Simulation summary

* ZB gallium arsenide, Cu atom occupying a Ga lattice site neighboring a Se atom occupying an As lattice site (Cu_Ga–Se_As), charge -1, atom: Cu with 3 As at 2.35 Å and 1 Se at 2.46 Å, part of the defect: r2SCAN ΔSCF (remark: such values missed their lab check, which had only other elements; one k-point can split like atoms by about 0.3 eV) Cu 2p BE shift referenced to the copper-on-gallium defect with charge -2 0.27 eV, initial-state contribution to the Cu 2p core-level shift relative to substitutional Cu on the Ga site in charge state -2 0.12 eV, final-state screening term in ΔEB(Cu 2p) relative to Cu_Ga(q = -2) 0.15 eV